Calculated properties

With HSE06, we obtain for K₃Cu₃As₂ [R3̄m] an enthalpy of formation of -0.40 eV atom⁻¹.
Calculations on Nb3VTe8 [P-6m2] (double counting: fixed, kelvin: 600) with r²SCAN+DMFT at 600 K with a fixed double counting yield a percentage of magnetic-ion-derived states at the poorer edge of the DMFT gap E_g, reported as 0 if E_g is zero or set by a wide band of 0.00 %.
Calculations on Ca₈BiIn₁₅O₃₂ [R3̄m] with r²SCANh yield an enthalpy of formation of -2.21 eV atom⁻¹.
With learned potential, on a structure that it relaxed and DFT didn't, we obtain for the (110) surface of Heusler Cu2HfAl [Fm-3m] an E_ads of CO (MLIP energy and geometry, no DFT relaxation) of -2.17 eV.